Ti4CoAg (#123) by WC → average DOS within approximately ±0.2 eV of the Fermi level 0.654 states/eV per atom, spin polarisation in the vicinity of the Fermi level 0.27 %, largest local magnetic moment (spin contribution) 0.564 μB
La2PdCuZn4 (#38) by PET-MAD-S 1.6 (machine-learned potential) → mean atomic volume 19.4 Å3/atom